Computed values

| compound | symmetry | system | method | result |
|---|---|---|---|---|
| intermetallic La4Zn | I4/mmm | - | PBEsol | volume 30.5 Å³/atom |
| intermetallic ReIr5 | Cmmm | +3% biaxial strain in the (001) plane, other dimensions held | HSEsol | density of states within about 0.2 eV of the Fermi level 0.597 states/eV per atom; energy relative to the unstrained cell 69.99 meV/atom; mean in-plane stress, positive in tension 24.90 GPa |